DFT results

## double perovskite OsCaBa2O6
DFT (r2SCAN) results
bulk modulus: 125 GPa

## rhombohedral Ni3Ca in R-3m
DFT (r2SCAN) results
bulk modulus: 116 GPa

## orthorhombic Ni2MgP in Pnma
DFT (r2SCAN) results
bulk modulus: 149 GPa

## tetragonal Rh5Mg2U in I4/mmm
DFT (r2SCAN) results
bulk modulus: 165 GPa